1. PdGeS3 (space group No. 51): r2SCAN+rVV10 density 4.28 g/cm³, energy above competing phases 10 meV/atom, cohesive energy 3.97 eV/atom [measured: PdGeS3 (monoclinic): density 4.298 g/cm³ (X-ray density)]